DFT-PBEsol gives polar Pca2₁ orthorhombic HfO2 (clamped to the polar phase's (101) plane at +2% biaxial strain, in its own lowest orientation) (remark: not checked against measurements) a ΔE relative to the polar Pca2_1 film of 0.0 meV per formula unit.